Simulation summary

We ran MACE-MPA-0 (machine-learned potential) on Ba4IrSe6 (R-3c) and found that its modulus of rigidity (Hill average) is 11.92 GPa, its Hill-averaged Young's modulus is 31.15 GPa, its stiffness matrix element C11 is 45.29 GPa, its stiffness matrix element C12 is 18.29 GPa, its stiffness matrix element C13 is 14.73 GPa and its stiffness matrix element C33 is 56.59 GPa.